Simulation summary

| Compound | Symmetry | Method | d ln M/d ln V | Bulk modulus under hydrostatic loading [GPa] |
|---|---|---|---|---|
| orthorhombic Ce3NbO4S3 | Pbam, no. 55 | r²SCAN | 0.08 | 91.2 |
| orthorhombic Mn5GeSi2 | Amm2, no. 38 | r²SCAN | 0.75 | 138 |
| orthorhombic SrCo2GeN | Cmcm, no. 63 | r²SCAN | 2.05 | 108 |
| hexagonal Ba3SnN | P6_3/mmc, no. 194 | r²SCAN+rVV10 | 1.28 | 25.2 |
| rhombohedral FeC4O4·2H2O | R-3, no. 148 | r²SCAN+U+rVV10 | -0.06 | 38.4 |
| Ca2Fe2Ge2C | C2/m | r²SCAN | 1.46 | 74.2 |
| hexagonal La3CoSiS7 | P6_3, no. 173 | r²SCAN | -0.02 | 67.0 |
| LaAu2F8 | I422 | r²SCAN | 0.00 | 34.6 |
| orthorhombic VRhPd | Cmcm, no. 63 | r²SCAN | 6.17 | 216 |
| monoclinic MnRhSe4 | P2/m, no. 10 | r²SCAN+rVV10 | 0.53 | 50.3 |
| tetragonal Sc2MgFeC | P4/mmm, no. 123 | r²SCAN | 1.93 | 95.4 |
| hexagonal TaNi7 | P-6m2, no. 187 | r²SCAN | 4.08 | 228 |